Computed values

| Crystal | Symmetry | Case | Theory | Result |
|---|---|---|---|---|
| Hf₃S₂Se₆Zr | Pm | two-dimensional structure, 1 monolayer | mTASK | electron affinity χ 4.53 eV |
| (1 1 0) In₄Rh₅Zr surface | P4/mmm | 4.6 Å slab | HSE06 | work function Φ 4.37 eV |